{"compound": "rhombohedral intermetallic Ca3Pd2Pt7", "space_group": "R-3m, no. 166", "method": "r²SCAN", "ε′(633 nm)": -11, "imaginary relative permittivity (2nk) at 633 nm": 24}
{"compound": "monoclinic silver cobalt fluoride (AgCoF4)", "space_group": "P2_1/c, no. 14", "method": "r²SCAN+U", "zz component of the Ag electric-field-gradient tensor in its principal axis system [×10²¹ V/m²]": 5.23, "EFG asymmetry (Ag)": 0.96, "zz component of the Co electric-field-gradient tensor in its principal axis system [×10²¹ V/m²]": 14.6, "EFG asymmetry (Co)": 0.17, "Co NQCC (absolute value) [MHz]": 148, "highest pure quadrupole resonance frequency of cobalt [MHz]": 31.6}
{"compound": "LaNiSb", "space_group": "P63/mmc", "method": "r²SCAN", "ε_2^inter(3 eV)": 11, "ε_2^inter(5 eV)": 12}
{"compound": "monoclinic C11H11ClFeSi", "space_group": "Cc, no. 9", "method": "r²SCAN+rVV10 shifted to the HSE06 gap", "RI (long-wavelength limit)": 1.76, "high-frequency dielectric constant": 3.09, "index of refraction n for 589 nm light": 1.78, "static electronic birefringence": 0.054, "optical anisotropy Δn (589 nm)": 0.066, "Abbe no.": 41}
{"compound": "monoclinic FeSeS", "space_group": "P2_1/c, no. 14", "method": "r²SCAN", "density of states effective mass for electrons [m_0]": 3.6, "effective density of states in the conduction band at room temperature [per cm³]": 1.7e+20, "gap to the next-higher conduction band [eV]": 0.00, "effective mass of a hole (m*_h) [m_0]": 1.3, "m*_DOS,h [m_0]": 2.0, "hole effective density of states (Nv) at room temperature [per cm³]": 7.3e+19}
{"compound": "monoclinic ordered La3PtSe1.5S0.5", "space_group": "C2/m, no. 12", "method": "r²SCAN+rVV10", "plasma frequency [eV]": 1.86, "v_F,rms [×10⁵ m/s]": 2.28, "bulk resistivity × electron mean free path [×10⁻¹⁶ Ω m²]": 36.4, "ω_p,min [eV]": 1.48, "largest intraband plasma frequency [eV]": 2.23, "ρλ along the most favorable axis [×10⁻¹⁶ Ω m²]": 27.7}
{"compound": "Ti2Si", "space_group": "P63/mmc", "method": "r²SCAN", "remark": "metallic, and in good metals electrons carry most of the heat", "Pugh ratio (K/G)": 1.57, "speed of longitudinal sound waves [km s⁻¹]": 7.73, "transverse wave speed c_T [km s⁻¹]": 4.54, "average speed of sound [km s⁻¹]": 5.03, "θ_Debye [K]": 608, "κ_L,min [W/(m K)]": 1.5}
{"compound": "tetragonal Na3PO4", "method": "r²SCAN", "r2SCAN band gap before spin-orbit correction [eV]": 5.08}